DFT results

Tl2AgBrCl2 in I4/mmm was studied in DFT-r2SCAN, where its energy of formation equals -0.92 eV/atom.